Computed values

## C₁₂H₁₂Br₂Cl₂AgN₂ (space group P1̄)
r2SCAN+D3(BJ) results
density ρ: 2.284 g/cm³
mean nearest-neighbour (NN) spacing: 1.310 Å
lattice parameter a: 6.221 Å
b lattice parameter: 7.260 Å
unit cell dimension c: 9.659 Å
avg. NN distance at the Ag site (2 neighbors): 2.193 Å

## lithium orthovanadate (Li₃VO₄) (space group I4̄2m)
r2SCAN-L results
ΔE_f: -2.51 eV/atom

## ordered AlAs₀.₂₅Sb₀.₇₅ (space group R3m)
PBEsol0 results
calculated minimum direct energy gap: 1.641 eV

## plutonium (Pu) (space group I4/mmm)
MS1 results
near-Fermi-level density of states (DOS, window half-width ≈ 0.4 eV): 2.756 states/eV per atom
largest on-site spin moment: 4.286 μ_B

## Li₂Ba₂SbBi (space group P6̄m2)
DFT (r2SCAN) results
directional harmonic mean hole mass ⟨1/m_h*⟩⁻¹: 0.237 m_e

## In₃PtPd₂Ti₃ (space group P6̄2m)
hybrid DFT (HSE06) results
near-Fermi-level density of states (DOS, window half-width ≈ 0.2 eV): 0.266 states/eV per atom
spin polarization near the Fermi level: 8.62 %
largest on-site spin moment: 0.726 μ_B

## BeCd₆S₃Te₄ (space group R3m)
DFT (PBEsol) results
ΔE_f: -0.42 eV/atom

## GaZn₂Y (space group Cmcm)
PET-OMAD-S (machine-learned potential) results
volume: 17.7 Å^3/atom

## AuNi₂Hf₂ (space group P4/mbm), -2% biaxial strain in the (100) plane
PET-OMat-S (machine-learned potential) results
volume: 15.8 Å^3/atom

## SrCaNI (space group R3m)
hybrid DFT (HSE06) results
density ρ: 4.485 g/cm³
mean nearest-neighbour (NN) spacing: 2.753 Å
lattice parameter a: 3.900 Å
unit cell dimension c: 22.65 Å
d_min(Ca–any atom): 2.541 Å

## SnTa₂ (space group I4/mmm)
hybrid DFT (HSE06) results
calculated energy band gap: 0.00 eV

## In₂Co₄Y₂La (space group C2/m)
SevenNet-l3i5 (machine-learned potential) results
ΔE_f: -0.25 eV/atom

## ordered Nb₂W₂.₅Mo₀.₅ (space group P4/mmm)
DFT (PBEsol) results
volume: 16.3 Å^3/atom

## NbW3Mo (space group Fmm2), +2% uniaxial strain along [010]
DFT (PBEsol) results
near-Fermi-level density of states (DOS, window half-width ≈ 0.2 eV): 0.456 states/eV per atom
longitudinal stress in uniaxial tension (+) or compression (−): 6.219 GPa

## Cu7Pb (space group Fm-3m)
PET-OMAD-S (machine-learned potential) results
lowest Γ-point phonon frequency excluding acoustic modes (imaginary reported as negative): 64.83 cm-1

## lithium niobite (LiNbO₂) (space group P6₃/mmc), -1.5% uniaxial strain along [1-100]
hybrid DFT (HSE06) results
⟨ε_⊥⟩: 0.298 %